Calculated properties

bulk HfO2 (P21/c), etch reaction HfO2(s) + 4 iPrOH(g) → Hf(OiPr)4(g) + 2 H2O(g) by HSE06-D3(BJ)//r2SCAN+rVV10 (remark: only r2SCAN+rVV10 has a lab check's verdict) → net reaction energy per atom removed 1.80 eV
beta-silicon nitride (P6_3/m), interstitial manganese (Mn_i) diffusion, path: the lowest for long-range travel along one line, charge 0 by HSE06 (remark: not checked against measurements) → activation barrier for hopping 0.35 eV, volume of migration, defined as +∂Em/∂p 1.0 Å3
bare W(110), reaction C6H13S* → C6H13* + S* at a full inhibitor layer of hexanethiol (bound by HexSH → C6H13S* + ½ H2; 6.1 per nm²), 1.48 nm² cell by transition-state theory on rev-vdW-DF2//r2SCAN+rVV10 (remark: r2SCAN+rVV10 missed its lab check on layers' densities and losses; the reference surface relaxed to a lower form) → Arrhenius activation energy for the forward reaction (250 °C) 0.44 eV, log10 k_fwd (k_fwd in s⁻¹) at 250 °C 8.8, base-10 logarithm of the per-site forward rate in s⁻¹ at 250 °C, assuming no reverse reaction 8.8
transition state in the aqueous oxidation of the Ge-H bond of Ge(GeH3)2(OH)-H (a cluster model of germanium) by peracetic acid, 3 further explicit waters, etchant at 1 mol/L, one-step oxidation; at this point: Ge-O forms, H-O forms, Ge-H breaks and O-O breaks by B3LYP-D4/C-PCM → Ge-H bond distance (bond to the leaving group) 1.630 Å, imaginary frequency magnitude 802 cm^-1, length of the forming Ge–O bond 2.979 Å, angle θ between the incipient bond and the bond to the leaving group (LG) 14 degrees